DFT results

DFT (r2SCAN) gives a sheet of PbSSeSn (isotropic in-plane strain of +1.5%) (remark: doubtful) an electron affinity of 2.58 eV. DFT (PBE) predicts that a sheet of HfZrSe4 (-1.5% uniaxial strain along a shortest lattice vector) has an electron affinity of 5.17 eV. DFT (r2SCAN) predicts that a sheet of HfZrS2Se2 (+2% biaxial strain in its plane) has an electron affinity of 5.17 eV. hybrid DFT (HSE06) gives a sheet of SSeZr (remark: doubtful) an electron affinity of 4.88 eV. HSEsol gives a sheet of ClScTe (-1% uniaxial strain along the shortest lattice vector) an electron affinity of 4.67 eV. HSE06@PBE gives a sheet of GeSb2Te4 (remark: doubtful) an electron affinity of 3.90 eV. HSE06@PBE gives a sheet of AlN an electron affinity of 2.17 eV. HSE06@PBE predicts that a sheet of MoS4W has an electron affinity of 3.55 eV. DFT (r2SCAN) gives a sheet of Pt2SnTe6 an electron affinity of 4.39 eV. PBEsol+SOC predicts that a sheet of SSeSn (-2.4% uniaxial strain along the shortest lattice vector) (remark: doubtful) has an electron affinity of 5.46 eV. DFT (r2SCAN) predicts that a sheet of HfS2Se6Sn3 (isotropic in-plane strain of +1.5%) has an electron affinity of 5.92 eV. DFT (PBE) gives a sheet of molybdenum disulphide (+3% uniaxial strain along the shortest lattice vector, other dimensions fixed) an electron affinity of 4.53 eV.